Calculations on monoclinic Y₈PdCu₂ in C2/m with r²SCAN yield an electronic density of states at the Fermi level N(E_F) of 0.84 per eV per atom.
With r2SCAN+rVV10, we obtain for La3Te5 in P63/mcm an electronic density of states at the Fermi level N(E_F) of 0.058 per eV per atom.